First-principles data

At the r2SCAN+U level, monoclinic CaCrO(PO4) [#15] (at T = 300 K) shows a wavenumber below which vibrational modes carry 50% of the heat current of 107 1/cm and a wavenumber below which vibrational modes carry 90% of the heat current of 410 1/cm.

At the r2SCAN + spin-orbit coupling level, mobile holes (h⁺) in rhombohedral ordered Sn0.125Ge0.875Te [#160] (remark: The undoped crystal's own electrons and holes change the coefficient by 10 μV/K or more up to 10¹⁸ per cm³ at 600 K and up to 10¹⁹ at 900 K, and the second set's often at heavier doping and lower temperature too. Those values hang on the gap, and on giving electrons and holes the same relaxation time. r2SCAN usually makes a gap too narrow. HSE06 gives these bands a gap of 0.53 eV) shows a maximum S²σ/τ at 300 K of 18 ×10¹⁰ W/(m K² s), a maximum S²σ/τ at 600 K of 47 ×10¹⁰ W/(m K² s) and a maximum S²σ/τ at 900 K of 70 ×10¹⁰ W/(m K² s).